DFT results

4H-SiC in P63mc, Be on Si's site next to Mg on Si's site, 4H polytype, charge -1, spin 1/2, on the hexagonal site of Si and the hexagonal site of Si, about C1 symmetry, nucleus: C with 1 Be at 1.78 Å, 2 Si at 1.86 Å and 1 Mg at 2.19 Å, 3.6 Å from the atom with the most spin
functional: r2SCAN on HSE06 geometries
remark: may be spin-contaminated; in a test radical the isotropic part was over 25% off the all-electron value
isotropic ¹³C hyperfine coupling a: 27.8 MHz
axial ¹³C hyperfine coupling b (A∥ = a + 2b): 19.5 MHz

C (carbon) in No. 227, point defect Li<sub>C</sub>, charge 0, spin 3/2, about C3v symmetry, nucleus: C with 4 C at 1.53 to 1.55 Å, 4.52 Å from the atom with the most spin, mean of 6 alike
functional: DD-PBE0 on HSE06 geometries
isotropic ¹³C hyperfine coupling a: 8.59 MHz
axial ¹³C hyperfine coupling b (A∥ = a + 2b): 1.73 MHz
net spin on the atom (in its Voronoi cell): 0.036 electrons